crystal; space group; system; method; remark; result
intermediate of the gas-phase reaction Al(CH3CH(CH3)O)(CH3)2 + Si(NH2)(OSiH3)3 → Al(CH3)2(NH2) + Si(OSiH3)3(OCH(CH3)2); -; "singlet, with both the old and the new bonds; second reactant: a molecular model of an amino group on oxide; surface modeled: silicon oxynitride"; PBE0-D3(BJ)//ωB97X-D3(BJ); not checked against measurements; relative enthalpy ΔH at 298 K (isolated reactants taken as zero) -112.3 kJ mol⁻¹
an isolated pair of neutral V and Rb atoms; -; lowest electronic state found, relative to the separate atoms; scalar-relativistic Hartree-Fock; not checked against measurements; "interaction energy at a separation of 1.2 Å 61.04 eV; interaction energy at a separation of 1.3 Å 42.59 eV; interaction energy at a separation of 1.4 Å 30.13 eV; interaction energy at a separation of 1.5 Å 21.41 eV; interaction energy at a separation of 1.6 Å 15.35 eV; interaction energy at a separation of 1.8 Å 8.266 eV"
amorphous Si3N4 with surface densities of 4.3 NH2 and 4.3 NH per nm²; -; "Hf(NO3)4 adsorbed on a full inhibitor layer of acetylacetone (enol) (bound by Hacac + NH2* → C5H7O2* + NH3; 3.4 per nm²), lateral cell area: 1.16 nm²"; r2SCAN+rVV10; "one patch of a glass that a learned potential made; the slab has a lower form"; "shortest Hf–O distance between the molecule and an inhibitor (Hf in the molecule, O in the inhibitor) 2.10 Å; z(Hf, precursor) − z(top heavy atom, undisturbed layer) 1.8 Å; net Bader charge of the adsorbed molecule -0.16 e"
Ru(0001) with a (2×2) overlayer of 0.25 ML O in hcp hollow sites; -; bis(cyclopentadienyl)ruthenium adsorbed, lateral cell area: 1.01 nm²; transition-state theory on optB88-vdW//r2SCAN+rVV10; not checked against measurements; "E_a(molecular desorption, 250 °C) in the Arrhenius rate law 0.91 eV; lg(k_des/s⁻¹), molecular desorption, T = 150 °C 5.9; lg(k_des/s⁻¹), molecular desorption, T = 250 °C 8.0; lg(k_des/s⁻¹), molecular desorption, T = 350 °C 9.3; lg(k_des/s⁻¹), molecular desorption, T = 450 °C 10.3"
suspended 7-cation-layer-thick TiO2 membrane cut parallel to the (100) plane of anatase (I41/amd); -; nothing adsorbed on either face; r2SCAN+rVV10; this method missed its lab check; "deviation of the cation interplanar spacing d_1,2 from its bulk value (planes indexed from the surface, averaged over the two film surfaces) -12.3 %; deviation of the cation interplanar spacing d_2,3 from its bulk value (planes indexed from the surface, averaged over the two film surfaces) 8.5 %; deviation of the cation interplanar spacing d_3,4 from its bulk value (planes indexed from the surface, averaged over the two film surfaces) -2.1 %"
amorphous indium-gallium oxide (1:5 In:Ga); -; "Ga atom (bonded to 5 O; 3.88 Å from the defect) at an O vacancy holding one H (charge +1; as H on metal; the missing O was bonded to 3 Ga; nearest metals Ga at 2.0 Å, Ga at 2.2 Å, Ga at 2.7 Å, Ga at 3.0 Å and Ga at 3.3 Å)"; r2SCAN meta-GGA; "such values missed their lab check; a learned potential made the glass; includes a lasting rearrangement of the glass"; "⁷¹Ga quadrupolar coupling constant C_Q 17.6 MHz; η (EFG) 0.16"
gas-phase dissociative ionization e⁻ + HfCp(OH)2 → Hf(OH)2⁺ + Cp + 2 e⁻; -; -; PBE0-D3(BJ)//ωB97X-D3(BJ); not checked against measurements; reaction threshold energy from thermochemistry at 0 K 10.69 eV
amorphous InGaZnO4 (cooled at 270 K/ps); -; "O atom (bonded to 3 In and 1 Ga; to 2 In and 1 Ga without the defect; 3.25 Å from the defect) at an O vacancy (charge +2; the missing O was bonded to 2 In and 1 Ga; nearest metals In at 2.6 Å, In at 2.6 Å, Zn at 2.8 Å, In at 2.9 Å and Ga at 3.1 Å)"; HSE06 on r2SCAN geometries; "such values missed their lab check; a learned potential made the glass"; ¹⁷O NMR quadrupolar coupling parameter C_Q 4.38 MHz
Ca3Ti2O7 member of the Ruddlesden-Popper homologous series; -; fully relaxed; DFT (PBEsol); not checked against measurements; energy relative to 2 perovskite CaTiO3 + 1 rock-salt CaO 87.0 meV per formula unit
clean (110) surface of tungsten; -; "bis(ethylcyclopentadienyl)ruthenium adsorbed on a full inhibitor layer of bis(dimethylamino)dimethylsilane (bound by SiMe2(NMe2)2 → SiC4H12N* + C2H6N*; 1.3 per nm²), lateral cell area: 1.48 nm²"; r2SCAN+rVV10; -; "d_min(H_molecule–H_inhibitor) 2.09 Å; z(Ru, precursor) − z(top heavy atom, undisturbed layer) 2.7 Å; net Bader charge of the adsorbed molecule -0.01 e"
aqueous species Fe(CH3N5)(OH)2(H2O)3⁺; -; "distorted octahedral, sextet, ligand bound by 1 ring N, protonated at ring N; ligand, in any protonation state: 5-aminotetrazolate"; B3LYP-D4/C-PCM with no outer waters; -; "Fe–N(ring) bond length 2.146 Å; shortest bond distance r(Fe–OH) 1.873 Å; longest Fe–OH bond length 1.886 Å; shortest Fe–O_w bond distance 2.162 Å; maximum Fe–O distance to coordinated water 2.234 Å"
Mo (molybdenum); Im-3m; He interstitial, in equilibrium with helium at 1 bar, assuming no compound precipitates; PBEsol on rescaled r2SCAN geometries; not checked against measurements; "base-10 logarithm of the solid solubility of helium at 100 °C in atoms per matrix atom -75.9; base-10 logarithm of the solid solubility of helium at 400 °C in atoms per matrix atom -44.5; base-10 logarithm of the solid solubility of helium at 800 °C in atoms per matrix atom -29.9"